DFT results

r²SCAN+D3(BJ) predicts that KMg4Bi3 (P4/mmm) has a mean atomic volume of 31.2 Å^3/atom.